## luzonite-type InGa3P4
r2SCAN results
remark: without LO-TO splitting
highest-frequency Γ mode without LO–TO splitting: 368 cm-1

## Cs2AgCl3 in Pnma
r²SCAN+rVV10 results
remark: without LO-TO splitting
highest-frequency Γ mode without LO–TO splitting: 208 cm-1